At the r²SCAN molecular dynamics level, one impact of a neutral 25 eV H atom on rearranged form of amorphous Al2O3 with F (incident along the normal, aimed at a point 0.1 Å from the highest Al atom, on a line that passes 0.84 Å from F 1.3 Å above the top and 0.10 Å from Al at the top, slab at 0 K) (remark: one trajectory, not a mean; a learned potential made the glass) shows a max. recoil energy (target F atoms) of 1.10 eV. According to r²SCAN molecular dynamics, one impact of a neutral 50 eV Ar atom on α-cristobalite SiO2(101) with 4.9 × 10¹⁴ F atoms/cm² (polar angle 0°, aim 0.1 Å from highest Si, trajectory clearing F at 1.3 Å above the top by 0.72 Å and Si at 0.1 Å below the top by 0.10 Å, T_slab = 0 K) (remark: one trajectory, not a mean) has a max. recoil energy (target F atoms) of 23.04 eV.